First-principles data

At the RPBE level, Co segregated to the coincidence interface between Mo(110) and TiN(001) (one solute atom per 0.84 nm², matched at 12:10 surface cells, rotated by 26.2°, TiN strained by -1.9% and -4.1%) (remark: the same calculation in r2SCAN missed its lab check; an idealized interface, with no sites tried inside the TiN; the fracture surfaces are metastable) shows a Δ(2γ_int) per solute atom in the Rice-Wang model, solute on the TiN fracture surface (negative = embrittling) of 3.46 eV.
According to DFT (r2SCAN), Mg on Hf's site in HfO2 (Pca21) (net spin 0 μB at charge 0 and 1 μB at charge -1) (remark: one charge is never the lowest (negative U)) has a ΔQ (0/-1) of 5.74 amu^½ Å and a max. atomic displacement, 0/-1 of 0.90 Å.